Computed values

When a nanosheet of InAlS₃ (space group Cm, no. 8) (1 layer) is calculated with PBE+D3(BJ), the electron band mass is 0.45 m₀. We ran LDA on MgGeSi₂O₆ (space group R3, no. 146) and found that its calculated bandgap is 2.84 eV. When a LaCu₂(101̄1) slab (space group P6/mmm, no. 191) (10.5 Å film) is calculated with SevenNet-0 (machine-learned potential), the surface formation energy is 0.69 J/m^2. We ran PBE on Ta₂O₅ (tantalum pentoxide) (space group Cmmm, no. 65) (under +1.5% of biaxial strain in the (001) plane) and found that its unit-cell edge length a is 3.929 Å, its cell parameter along the b axis is 13.35 Å and its c is 3.879 Å. When Zr substituting for Ta in TaWMo (space group I4mm) (1 in 9) is calculated with LDA (remark: doubtful: it includes the strain energy of another functional's geometry), the ΔE_sub is 0.48 eV. When MoCr₂Si₆ (space group C222, no. 21) is calculated with PBE, the atomic volume is 12.5 Å³/atom. When NiFe (space group R-3m) is calculated with PBEsol, the unit-cell edge length a is 2.472 Å, the c is 12.21 Å, the density ρ is 8.832 g cm⁻³, the mean NN distance is 2.472 Å and the shortest nearest-neighbor distance is 2.472 Å. When NiFe (tetrataenite, P4/mmm) is measured, the density is 8.275 g/cm³ (calculated from cell). We ran PBE on In4AlPAs4 (space group R3m) and found that its unit-cell edge length a is 4.278 Å, its c is 52.44 Å, its density ρ is 4.898 g cm⁻³, its mean NN distance is 2.588 Å and its shortest nearest-neighbor distance is 2.477 Å.